Simulation summary

formula & symmetry & case & method & remark & result \\
\hline
2H-aluminium nitride & - & complex formed by Al-site B and Al-site Hf, charge +1, C1 symmetry, local vibrational mode: the 2nd highest of 2, mostly of atoms other than the defect's B, in a phonon gap & HSE06 at r2SCAN's lattice & its lab check passed, but had no case like this & ν$_{harm}$ 591 cm^-1 \\
second activated complex formed when an aqueous HF$_{2}$⁻ ion cleaves the tin–oxygen bond of the SnO$_{2}$ model compound Sn(OH)F$_{2}$-OSn(OH)$_{3}$ & - & 3 further explicit waters, etchant at 1 mol/L, a path on which the metal first binds the new group; at this point: Sn-F forms, Sn-O breaks and H transfer & ωB97M-V/SMD//B3LYP-D4 & - & Wiberg bond index of the Sn–O bond to the leaving group 0.43; net atomic charge of the tin centre from intrinsic atomic orbitals 2.06 e; partial charge on the leaving oxygen from intrinsic atomic orbital analysis -0.85 e; forming-bond Sn–F Wiberg index 0.16 \\
polar orthorhombic (Pca21) Hf$_{0.5}$Zr$_{0.5}$O$_{2}$ with Sc on 3.12% of the cation sites and F on 1.56% of the anion sites & - & stress-free, one quasi-random Zr16Hf15ScO63F cell, uniform polarization reversal with the polar and spacer layers swapping roles & DFT (PBEsol) & the same calculation in r2SCAN+rVV10 missed its lab check; another path to the same state is lower; real films switch at far lower fields & ideal coercive field from the steepest point of the switching energy profile, forward 17.0 MV/cm; intrinsic coercive field from the maximum slope of the switching path, backward 15.0 MV/cm \\
clean m-ZrO$_{2}$($\bar{1}$11) & - & C atom (bonded to 2 H, C and Ga, and to Zr of the surface) of intact adsorbed GaEt3, coverage 0.75 per nm² & r2SCAN ΔSCF on r2SCAN+rVV10 geometries & its lab check passed, but had no case like this & C 1s BE (vs. E$_{vac}$ of the adsorbate-free surface, one-point calibration to experiment) 288.58 eV \\
amorphous In$_{2}$O$_{3}$ & - & O atom (bonded to 4 In at 2.09 to 2.38 Å), defect-free, quenched sample 6 & HSE06 on r2SCAN geometries & such values missed their lab check; a learned potential made the glass & ¹⁷O quadrupolar coupling constant C_Q 2.78 MHz \\
β-gallium sesquioxide & - & Ga-site Li, charge -1, spin 1/2, on the Ga site with 4 O at a mean 1.84 Å, about Cs symmetry, nucleus: Ga with 6 O at 1.93 to 2.12 Å, 4.7 Å from the atom with the most spin, mean of 2 alike & DD-PBE0 on HSE06 geometries & the isotropic part lacks core polarization & A$_{iso}$(⁶⁹Ga) -2.87 MHz; ⁶⁹Ga anisotropic hyperfine parameter b (A∥ = a + 2b) 0.32 MHz \\
amorphous 4:1:1 indium-gallium-zinc oxide & - & O atom (bonded to 2 Ga and 1 Zn; to 2 Ga and 2 Zn without the defect; 3.95 Å from the defect) at interstitial H (charge -1; as a hydroxyl; nearest metals Ga at 2.5 Å, Ga at 2.5 Å, In at 2.6 Å, In at 2.7 Å and In at 2.8 Å) & LAK on r2SCAN geometries & such values missed their lab check; a learned potential made the glass; the structure isn't a minimum in HSE06; metals trap two of the electrons, and in HSE06 such forms are almost never as stable as charge +1; the sign means little, as η is near 1 & ¹⁷O quadrupolar coupling constant C_Q 4.28 MHz \\
gold & Fm$\bar{3}$m & vacancy-mediated Ti diffusion, on Au's site, paired with a vacancy of Au & optB86b-vdW on r2SCAN geometries & not checked against measurements; sensitive to the numerical settings & maximum saddle-point energy of the dopant-moving jumps, with the lowest dopant–vacancy pair as zero 1.22 eV \\
dititanium nitride & P4$_{2}$/mnm & cleavage along the (100) plane, anti-rutile-type structure, with a stepped cut in a cell of 3.02 × 9.87 Å & RPBE on rescaled r2SCAN geometries & not checked against measurements & relaxed cleavage energy (sum over both faces, most stable structure found in r2SCAN) 4.89 J/m^2 \\
Al$_{8}$SbAs$_{7}$ & F$\bar{4}$3m & Al-site In, an ordered alloy, on the 16e site with 4 As neighbours at a mean 2.48 Å & r2SCAN meta-GGA & - & Q$_{Bader}$(In), q = 0 0.85 e \\
otherwise clean GaAs(001) with the β2(2×4) reconstruction & - & reaction H2(g) + CH3* → H* + CH4(g) (exchange with a surface group; the molecule's H atom bonds to the surface group's C atom, and the rest of the molecule stays on the surface) at a surface Ga atom at the trench's edge, a neighbouring As bears H, 2.55 nm² cell & ωB97M-V//r2SCAN+rVV10 & not checked against measurements & surface reaction barrier from the adsorbed reactant, E$_{act}$ 1.75 eV; E$_{TS}$ − E(separated reactants) 1.62 eV; E$_{b}$,rev referenced to the adsorbed products 1.67 eV; E$_{a}$,overall incl. desorption (largest energy increase from any state to a later one) 1.75 eV \\
4H polytype SiC(11$\bar{2}$0), adsorbed O coverage 14.9 nm⁻² on the initially clean surface & - & removal of one surface atom as CO2(g), 1.07 nm² cell & RPBE//r2SCAN+rVV10 & not checked against measurements; a lower structure may exist; a rebuilt layer, which a real surface needn't reach; an upper bound & ΔE$_{removal}$ at the most favorable site found, with any ligands drawn from the surface 2.83 eV \\
reaction MoH2Cp2* → MoH2(Cp)* + (Cp)* on Mo(110) precovered with 11.4 NH per nm² & - & 1.75 nm² cell & harmonic transition-state theory on optB88-vdW//rev-vdW-DF2 & the same calculation in rev-vdW-DF2 missed its lab check on clean surfaces' barriers; it may split as it lands; may be too fast, as any rise to the separated fragments isn't counted & decadic logarithm of the forward rate coefficient in s⁻¹ at 200 °C -7.2; decadic logarithm of the forward rate coefficient in s⁻¹ at 300 °C -3.8; decadic logarithm of the forward rate coefficient in s⁻¹ at 400 °C -1.3 \\
bimolecular gas-phase abstraction step Cl + Si(CH$_{3}$)$_{4}$ → Si(CH$_{2}$)(CH$_{3}$)$_{3}$ + HCl & - & - & ωB97M-V//ωB97X-D3(BJ) & - & quantum tunnelling correction factor at 100 °C from the Eckart model for the highest transition state 1; quantum tunnelling correction factor at 200 °C from the Eckart model for the highest transition state 1; quantum tunnelling correction factor at 300 °C from the Eckart model for the highest transition state 1; quantum tunnelling correction factor at 400 °C from the Eckart model for the highest transition state 1 \\
IGZO & R3m & Zn-site Sb, ordered model, charge +2, 1 unpaired electron, no free-carrier scattering, 1e20 defects/cm³ & PBEsol (partly with r2SCAN force constants) + T-matrix and Boltzmann transport & the same calculation in r2SCAN missed its lab check on dopants that give free carriers; the defect's scattering is probably a little low; leaves out scattering by the defect's spin or reorientation; the real, disordered material conducts heat much less well & average rate of phonon scattering by defects at 0.5 THz 0.10 ns⁻¹; average rate of phonon scattering by defects at 1 THz 2.3 ns⁻¹; average rate of phonon scattering by defects at 1.5 THz 27 ns⁻¹; average rate of phonon scattering by defects at 2 THz 130 ns⁻¹; average rate of phonon scattering by defects at 3 THz 77 ns⁻¹; average rate of phonon scattering by defects at 4 THz 70 ns⁻¹ \\
hafnium zirconate & Pc & complex formed by O-site N and Hf-site Si, polar orthorhombic phase, Hf and Zr in alternate (001) planes, charge +2, spin 1/2, on the O site with 2 Hf and 2 Zr at a mean 2.19 Å, about C1 symmetry, nucleus: O with 1 Hf at 2.07 Å and 2 Zr at 2.11 to 2.18 Å, 2.51 Å from the atom with the most spin & DD-PBE0 on HSE06 geometries & - & isotropic ¹⁷O hyperfine constant A$_{iso}$ -25.4 MHz; uniaxial hyperfine constant b of the oxygen-17 nucleus (A∥ = a + 2b) -10.1 MHz; ¹⁷O quadrupole coupling constant 1.06 MHz; local spin population from Voronoi analysis 0.059 electrons \\
clean Co(0001) & - & etch step CH3Cl(g) → CH3 (on 3 Co) + Cl (on 3 Co) (CH3Cl breaking its C-Cl bond), 0.84 nm² cell & r2SCAN+rVV10 & the saddle covers only a later part of the step; the saddle may be that of another motion & vibrational zero-point correction to ΔE‡, relative to the first structure on the path 0.00 eV; difference in zero-point vibrational energy between the transition state and the separated reactants -0.07 eV \\
layered hexagonal phase of GaN containing calcium at 8.33% and niobium at 4.17% of the cation sites, constrained to stay flat & - & stress-free, one quasi-random Ga42Ca4Nb2N48 cell & HSE06 on r2SCAN+rVV10 geometries & this method missed its lab check & computed E$_{gap}$ (counting any defect levels) 2.52 eV \\
reaction Cu(hfac)* → Cu* + hfac* on Al/Cu-terminated η2-CuAl(001) (axes b < c < a) & - & hfac: hexafluoroacetylacetonate & r2SCAN+rVV10//rev-vdW-DF2 & this method puts whole depositions too far uphill & Δ$_{r}$E for separately adsorbed species 0.44 eV \\
molybdenum hemicarbide & Pbcn & Ca dissolved, rich limits set by the pure elements or spontaneous vacancies, ignoring other compounds & optB86b-vdW on r2SCAN geometries & the same calculation in r2SCAN missed its lab check & equilibrium E$_{a}$ for Mo-vacancy-assisted diffusion from the ground-state site, Mo-rich 5.21 eV; activation energy for Mo-vacancy-mediated diffusion at equilibrium under C-rich conditions, referenced to the most stable site 4.93 eV \\
bare Ta(110) & - & Cl atom (in ClSi; bonded to Si) of reacted SiHCl3 (split into ClSi (on Ta), H (on Ta) and 2 × Cl (on Ta)), coverage 0.81 per nm² & PBEsol ΔSCF on r2SCAN+rVV10 geometries & not checked against measurements; other products may be lower & ΔBE(Cl 2p3/2) vs. Cl bonded to Si in SiHCl$_{3}$(g) (adsorbate-free surface work function Φ added) -2.90 eV \\
amorphous ternary oxide containing indium and zinc in a mole ratio of 2 to 1 & - & In atom (bonded to 5 O at 2.08 to 2.24 Å), defect-free, quenched sample 4 & HSE06 on r2SCAN geometries & such values missed their lab check, which had only other elements; a learned potential made the glass & ¹¹⁵In nuclear quadrupole coupling constant (C_Q) 340 MHz \\
substitutional Al on Ru sites at the RuAl(110)/TiN(111) interface (Ti-terminated TiN) & - & one antisite atom per 1.64 nm², matched at 13:21 surface cells, rotated by 11.3°, TiN strained by 1.7% and -1.2% & RPBE & not checked against measurements; an idealized interface, with no sites tried inside the TiN & solute segregation energy to the energetically preferred site from a substitutional site in bulk RuAl (negative if bound) -0.08 eV \\
amorphous ternary oxide containing gallium and zinc in a mole ratio of 2 to 1 & - & Ga atom (bonded to 5 O; 2.40 Å from the defect) at interstitial H (charge +1; as a hydroxyl; nearest metals Ga at 2.4 Å, Ga at 2.4 Å, Ga at 2.6 Å, Ga at 2.9 Å and Ga at 2.9 Å) & HSE06 on r2SCAN geometries & such values missed their lab check; a learned potential made the glass; includes a lasting rearrangement of the glass & C_Q (e²qQ/h) of ⁷¹Ga 15.5 MHz \\